{"compound": "Mn at the Σ7 (321)[-111] symmetric tilt grain boundary in bcc Mo", "system": "one solute atom per 0.93 nm²", "method": "RPBE", "remark": "the same calculation in r2SCAN missed its lab check", "solute segregation energy to the lowest-energy site from a substitutional site in bulk Mo (negative if bound) [eV]": -0.63}